{"compound": "non-crystalline ZnSnO₃", "system": "reaction Sn-O + NH3 → Sn-NH2 + H-O of one molecule with one Sn-O bond, at one 2.04 Å bond picked as typical, with the attacked Sn bonded to 6 O, and the leaving O to 2 Sn and 1 Zn at angles of 127° and 128° to the bond", "method": "r²SCAN on r²SCAN+rVV10 geometries", "remark": "not checked against measurements; a learned potential made the glass; other bonds change too; the search is unsure in glasses with a metal; includes a lasting rearrangement of the glass", "energy of the pre-reaction complex relative to the gas-phase molecule and the bare glass [eV]": 1.50}
{"compound": "zinc-blende ZnS", "system": "interstitial Ar atom", "method": "r²SCAN with HSE06 band edges", "remark": "the carriers may be the host's own; a lower state may be missing; the host's gap may be too narrow", "trap level E_t − E_v (2+/0) [eV]": 1.14, "trap depth E_c − E_t (2+/0) [eV]": 2.24}
{"compound": "S-vacancy–2F complex near the interface of an amorphous HfO₂ overlayer on monolayer MoS₂", "system": "1.5 Å into the monolayer MoS2 from interface 1", "method": "HSE06+D3(BJ)", "remark": "one site in one model", "integrated spin density in charge state +1 [μB]": 1, "largest local magnetic moment by Hirshfeld analysis, on O, charge state +1 [μB]": 0.64}
{"compound": "amorphous In-Ga oxide (In:Ga = 1:1)", "system": "O atom (bonded to 2 In and 1 Ga at 1.86 to 2.16 Å), defect-free, quenched sample 8", "method": "LAK on r²SCAN geometries", "remark": "such values missed their lab check; a learned potential made the glass", "¹⁷O quadrupole coupling constant (C_Q) [MHz]": 4.26}
{"compound": "bond-breaking step that turns adsorbed CH₃CCC(CH₃)O into adsorbed CH₃CCCCH₃ plus oxygen adatom on Co/Si-terminated CoSi₂(110)", "method": "rev-vdW-DF2", "remark": "not checked against measurements", "ΔE of reaction with adsorbates at infinite separation [eV]": -0.79}
{"compound": "bare TiO₂ anatase (101) surface", "system": "Cl atom (bonded to Hf) of intact adsorbed HfCl4, coverage 0.86 per nm²", "method": "PBEsol ΔSCF on r²SCAN+rVV10 geometries", "remark": "its lab check passed, but had no case like this", "Cl 2p3/2 binding energy (referenced to the vacuum level of the adsorbate-free surface, calibrated to one measured line) [eV]": 203.51}
{"compound": "NiSi₂", "space_group": "Fm3̄m", "system": "vacancy-assisted Cu migration, on Si's site, paired with a vacancy of Si", "method": "r2SCAN", "QTAIM (Bader) net atomic charge of Cu at the saddle point [e]": 0.17, "transition-state copper magnetic moment [μB]": 0, "V_rel (saddle point) [Å3]": -9.3, "shortest Cu-Ni interatomic distance at the saddle point [Å]": 2.31, "shortest Cu-Si interatomic distance at the saddle point [Å]": 2.55}
{"compound": "RuSi", "space_group": "Pm-3m", "system": "dissolved Sb, rich limits set by the pure elements or spontaneous vacancies, ignoring other compounds", "method": "RPBE on r²SCAN geometries", "remark": "the same calculation in r2SCAN missed its lab check", "activation energy for Si-vacancy-mediated diffusion at equilibrium under Ru-rich conditions, referenced to the most stable site [eV]": 2.03, "equilibrium activation energy Q for diffusion via Si vacancies in the Si-rich limit, measured from its lowest-energy site [eV]": 2.50}
{"compound": "reaction Mo(CH2CHCH2)Cp(CO)2* → Mo(CH2CHCH2)Cp(CO)* + CO* on Mo(111)", "method": "harmonic transition-state theory on rev-vdW-DF2", "remark": "this method missed its lab check on barriers; an adsorbate's ring lies on the surface, and has nearly left its metal", "log10 of the reverse rate constant in s⁻¹ at 300 °C, per site at unit coverages": 4.2}
{"compound": "transition state of the gas-phase oxidative addition CuCp + CH3CH2I → Cu(C2H5)CpI", "system": "singlet path", "method": "ωB97X-D3(BJ)", "r_C–I (breaking bond) [Å]": 2.45, "C-I Mayer bond order (breaking bond)": 0.62, "length of the forming Cu–C bond [Å]": 2.16, "Mayer bond order of the developing copper–carbon bond": 0.43, "length of the forming Cu–I bond [Å]": 2.42, "Mayer bond order of the developing copper–iodine bond": 0.69}
{"compound": "wurtzite GaN", "system": "complex formed by Ga-site In and Ga-site B, charge +1, spin 1/2, about C1 symmetry, nucleus: N with 4 Ga at 1.95 Å, 2.97 Å from the atom with the most spin", "method": "PBEsol on HSE06 geometries", "isotropic part of the nitrogen-14 hyperfine tensor [MHz]": 3.31, "¹⁴N anisotropic hyperfine constant b (A∥ = a + 2b) [MHz]": 3.09, "¹⁴N nuclear quadrupole coupling constant [MHz]": 0.31, "net spin within the atom's Voronoi cell [electrons]": 0.058}
{"compound": "β-phase Si₃N₄ (0001) surface with areal densities of 6.0 NH₂/nm² and 6.0 NH/nm²", "system": "band of the rock of CH3 bonded to N (mixed with the antisymmetric N-C stretch of CH3 bonded to N; the 2nd highest in wavenumber of 3 such; 2 modes per cell) at the reacting site after the step N-H* + HfCp(NMe2)3 → N-Hf(C5H5)(NMe2)2* + HNMe2, 1.5 nm² cell", "method": "rev-vdW-DF2", "remark": "such values missed their lab check in r2SCAN+rVV10; the product may have lower forms", "mean harmonic wavenumber weighted by IR intensity [cm⁻¹]": 1123}